According to r2SCAN meta-GGA, MgMnRhPt (space group F-43m) has an E_f of -0.66 eV per atom.

According to TM, Nb4GaC2P (space group P-6m2) (at 3 GPa) has a mean atomic volume of 13.7 Å³/atom.